First-principles data

Compound & Space group & Case & Functional & Remark & Result \\
\hline
tetragonal HgAg$_2$GeSe$_4$(100) & I$\bar{4}$2m & 14.7 Å thin film & HSE06 & - & VBM depth below vacuum 6.44 eV \\
tetragonal InPtMg(100) & I4mm & 12.1 Å thin film & r²SCAN+SOC & - & DOS near E$_F$ (about ±0.2 eV) 0.283 states/eV per atom \\
AuCoF6 & P-1 & sheet, 2 layers & r²SCAN+rVV10 & - & E$_{vac}$ − E$_{CBM}$ 7.33 eV \\
rhombohedral InB$_4$N$_4$P & R3m & arsenic-for-phosphorus substitution ($\mathrm{As_{P}}$), 14.3% As doping & r²SCAN+SOC & - & DOS near E$_F$ (about ±0.4 eV) 0.125 states/eV per atom \\
orthorhombic Zn$_2$Cd$_2$S$_3$Se & Fmm2 & arsenic-for-sulfur substitution ($\mathrm{As_{S}}$) (site 2 of 2), 1 in every 12 substituted & LDA & doubtful: the moment doesn't fit the electron count, so bands are partly filled on this k-mesh & total magnetic moment per cell 0.896 μB; highest spin magnetic moment among all atomic sites 0.466 μB \\
orthorhombic Pd$_3$Nb$_{13}$ & Amm2 & hafnium-for-niobium substitution ($\mathrm{Hf_{Nb}}$) (site 5 of 7), 1 in every 26 substituted & TM & - & DOS near E$_F$ (about ±0.4 eV) 0.924 states/eV per atom \\
tetragonal ZnRh$_3$W$_2$(110) & P4/mmm & 7.8 Å thin film & PBEsol & - & work function Φ 4.81 eV \\
RhCoZnGa & F-43m & Hg substituting for Ga, 1 in 8 & PBEsol & doubtful & ΔE$_{sub}$ 2.14 eV \\